With RPBE//rev-vdW-DF2, we obtain for the decomposition of adsorbed SiH2I2 to adsorbed SiHI2 and adsorbed H on silicon-terminated TaSi2(10-12) with 11.8 preadsorbed silicon atoms per square nanometer (surface cell area 1.53 nm²) (remark: not checked against measurements) a ΔE of reaction with adsorbates at infinite separation of -1.29 eV.